Calculated properties

1. C in place of one Ti atom 0.2 Å below the TiN(100) surface, C moves off-site on relaxation: rev-vdW-DF2 (remark: this method missed its lab check on pure metals; a host atom moved far off its site; reference state: run without spin, though it may be magnetic) E_seg (vs. equivalent site 4.2 Å deep, negative when this site is preferred) -1.81 eV
2. layer of adsorbed F atoms on Mo/Si-terminated tetragonal MoSi₂(110), 1.25 nm² surface supercell: r²SCAN+rVV10//rev-vdW-DF2 (remark: not checked against measurements) E_f per adsorbate at 0.8 nm⁻² (average, referenced to F₂(g)) -3.88 eV, E_f per adsorbate at 2.4 nm⁻² (average, referenced to F₂(g)) -3.84 eV, E_f per adsorbate at 5.6 nm⁻² (average, referenced to F₂(g)) -3.81 eV, E_f per adsorbate at 8.0 nm⁻² (average, referenced to F₂(g)) -3.76 eV, E_f per adsorbate at 15.2 nm⁻² (average, referenced to F₂(g)) -3.47 eV
3. zinc-blende BN, point defect V(B), minimum-energy configuration at every charge state: r2SCAN (remark: not checked against measurements) (0/-1) CTL above the VBM 1.69 eV, pressure coefficient of the (0/-1) charge transition level with respect to the valence band edge 2 meV/GPa, shift per unit pressure of the (0/-1) trap depth measured from the conduction band edge, E_C − E_T 1 meV/GPa
4. gaseous SnMe(OH), name: hydroxo(methyl)tin: ωB97M-V//ωB97X-D3(BJ) ground-state 2S + 1 value 1
5. e⁻ + CHF₂CHF₂ → [CHF₂]⁻ + CHF₂ (DEA, gas phase), parent molecule: 1,1,2,2-tetrafluoroethane: ωB97M-V//ωB97X-D3(BJ) (remark: not checked against measurements) 0 K thermochemical threshold energy 3.27 eV
6. short-circuited TiN(111)/Al₀.₆₇Sc₀.₃₃N(0001)/TiN(111) capacitor with a wurtzite film and Ti-terminated electrodes, 8 cation planes thick, ordered alloy with zigzag chains of the rarer cation, at -1% biaxial strain, rock-salt TiN strained to fit the film, abrupt single-domain model: LDA on r²SCAN+rVV10 geometries (remark: the same calculation in HSE06 missed its lab check; the electrode is strained by up to 6.5%) electron Schottky barrier height with polarization pointing away from the interface 0.62 eV, electron Schottky barrier height with polarization pointing toward the interface 1.60 eV, hole Schottky barrier height with polarization pointing away from the interface 2.36 eV, depth of the valence-band maximum below the electrode Fermi level (P toward the interface) 1.38 eV
7. gas-phase dissociation AlMe2(NiPr2)⁻ → AlMe2 + NiPr2⁻: ωB97M-V//ωB97X-D3(BJ) (remark: not checked against measurements; the ion is at best metastable) dissociation energy at 0 K 3.01 eV
8. parallel bilayer of ZrS2 on H-MoTe2 in AbA CaB stacking, atomic planes listed from the bottom, A/B/C for anions, layers strained to share one in-plane unit cell: optB86b-vdW (remark: not checked against measurements; rough, as the gap is nearly or fully closed) VBM relative to the vacuum level above -5.544 eV, conduction band edge with respect to the vacuum level above the slab -5.584 eV
9. ZrO₂ (Pca2₁) doped with Ti at 9.38% of the cation sublattice, zero external stress, random alloy modelled by one Zr₂₉Ti₃O₆₄ SQS: r²SCAN+rVV10 (remark: not checked against measurements) unit-cell parameter a 5.275 Å, b-axis length 5.030 Å, c lattice parameter 5.065 Å
10. gas-phase reaction Ir(Me-amd)(C2H4)2 → Ir(Me-amd)(C2H4) + C2H4, Me-amd: N,N'-dimethylacetamidinato: PBE0-D3(BJ) reactant Ir-C distance to the leaving group 2.095 Å, total bond order to the leaving ligand (Wiberg-Mayer analysis) 1.22, net Bader charge on the leaving group in the reactant -0.16 e, vertical electronic dissociation energy (unrelaxed fragments) 301 kJ mol⁻¹
11. amorphous SiO₂ surface bearing 4.1 OH groups per nm², reaction O-[C3H9Si]* + MoO2Cl2 → O-MoO2Cl* + [C3H9Si]Cl at a full inhibitor layer of (dimethylamino)trimethylsilane (bound by SiMe3(NMe2) + H* → SiC3H9* + C2H7N; 2.8 per nm²), less one molecule per cell,, supercell area 1.45 nm², p_gas = 10 Pa: transition-state theory on optB88-vdW//r²SCAN+rVV10 (remark: not checked against measurements; one patch of a glass that a learned potential made; the slab has a lower form; with estimated vibrations) log k (base 10, k in s⁻¹) for the surface reaction from the adsorbed state at 400 °C 2.2
12. Ta2N [P-31m], Mn migration by the vacancy mechanism, on Ta's site, paired with a vacancy of Ta: RPBE on r²SCAN geometries (remark: not checked against measurements; activation energies built on it missed their lab check) in-plane migration barrier, (001) plane 3.07 eV, upper bound on the barrier to 3D long-range migration, E_m 3.48 eV, highest saddle-point energy for solute jumps, relative to the most stable solute–vacancy pair 1.81 eV
13. alpha-Al₂O₃, nearest-neighbor Hᵢ–Hᵢ pair, charge -1, spin 1/2, about C1 symmetry, nucleus: O with 4 Al at 1.88 to 1.98 Å and 1 H at 2.01 Å, 2.01 Å from the atom with the most spin: DD-PBE0 on HSE06 geometries (remark: this charge is never the stable one) a_iso(¹⁷O) -41.7 MHz, anisotropic ¹⁷O hyperfine coupling constant b (A∥ = a + 2b) -9.93 MHz, ¹⁷O NQCC 2.35 MHz, Voronoi atomic spin population ρ 0.053 electrons
14. gas-phase dissociative electron attachment e⁻ + P(iPr)Cl2 → PCl2⁻ + iPr: CCSD(T)//ωB97X-D3(BJ) (remark: not checked against measurements) 0 K thermochemical threshold energy 1.23 eV
15. the gas-phase dissociative ionization e⁻ + GeCl2(PH3) → GeCl(PH3)⁺ + Cl + 2 e⁻: r²SCAN-D4//ωB97X-D3(BJ) (remark: not checked against measurements) 0 K thermochemical threshold energy 10.61 eV
16. yttrium aluminum garnet (Y₃Al₅O₁₂), point defect W(Y): r²SCAN with HSE06 band edges (remark: spin-orbit coupling matters here, and is left out; less sure for a partly filled d or f shell; the carriers may be the host's own; a charge may not be stable; the host's gap may be too narrow) (0/-1) CTL above the VBM 5.89 eV, (0/-1) CTL below the CBM 0.37 eV
17. amorphous Ta₂N with one Ta atom replaced by In, mean of the per-site values: r2SCAN (remark: a learned potential made the glass) atoms-in-molecules (AIM) charge on In 0.19 e, V_B(In) 18.2 Å³, magnetic moment on In 0.0 μ_B, NN distance around In 2.42 Å
18. the gas-phase dissociative ionization e⁻ + HOI → IO⁺ + H + 2 e⁻: r²SCAN-D4//ωB97X-D3(BJ) (remark: not checked against measurements) 0 K thermochemical threshold energy 13.51 eV
19. gaseous IrI(CO)⁺, doublet, cation of: carbonyliodoiridium: ωB97M-V//ωB97X-D3(BJ) electronic energy of the quartet relative to the doublet 0.41 eV
20. Al3Ti [I4/mmm], Ni on Ti's site, D022 structure: RPBE (remark: not checked against measurements) defect formation energy relative to the lowest-energy Ni site at the Al-rich limit where a native defect becomes spontaneous 0.00 eV, defect formation energy relative to the lowest-energy Ni site at the Ti-rich limit where a native defect becomes spontaneous 1.00 eV, formation energy relative to the most stable Ni site, at the midpoint of the chemical potential range 0.00 eV
21. low-density amorphous structure of InGaZnO₄ at 5.24 grams per cubic centimetre, O atom (bonded to 1 In, 1 Ga and 1 Zn at 1.83 to 2.07 Å), non-defective cell, melt-quench realization 5: r²SCAN with semicore states (remark: such values missed their lab check; a learned potential made the glass) ¹⁷O NMR quadrupolar coupling parameter C_Q 5.01 MHz
22. gas-phase dissociative electron attachment e⁻ + GeMe2 → GeMe + CH3⁻: ωB97M-V//ωB97X-D3(BJ) (remark: not checked against measurements; a structure keeps a stray imaginary mode) 0 K thermochemical threshold energy 2.68 eV
23. non-crystalline In–Ga–Zn oxide with [In]:[Ga]:[Zn] = 10:1:1, In atom (bonded to 6 O; 2.82 Å from the defect) at interstitial H (charge -1; as a hydroxyl; nearest metals In at 2.6 Å, Ga at 2.6 Å, Ga at 2.8 Å, In at 2.8 Å and In at 3.1 Å): LAK on r²SCAN geometries (remark: such values missed their lab check, which had only other elements; a learned potential made the glass; it may ionize in a larger cell; metals trap two of the electrons, and in HSE06 such forms are almost never as stable as charge +1; includes a lasting rearrangement of the glass) ¹¹⁵In NQCC (C_Q) 186 MHz
24. non-crystalline In–Ga–Zn oxide with [In]:[Ga]:[Zn] = 1:1:2, In atom (neighbours O at 2.07, 2.10, 2.13, 2.14 and 2.36 Å; nearest metal Ga at 3.13 Å; 4.28 Å from the defect) at an O vacancy (charge +1; the missing O was bonded to 1 In, 1 Ga and 2 Zn; nearest metals Zn at 1.8 Å, In at 2.0 Å, Zn at 2.3 Å, Ga at 2.5 Å and Zn at 3.2 Å): LAK on r²SCAN geometries (remark: not checked against measurements; a learned potential made the glass; it may ionize in a larger cell; the isotropic part lacks core polarization; this form is never the stable one in HSE06) a_iso(¹¹⁵In) 60.8 MHz, weakest principal hyperfine coupling to the indium-115 nucleus 59.7 MHz, ¹¹⁵In hyperfine coupling tensor principal component (intermediate in magnitude) 60.5 MHz, A_max(¹¹⁵In) (hyperfine principal value of largest magnitude) 62.3 MHz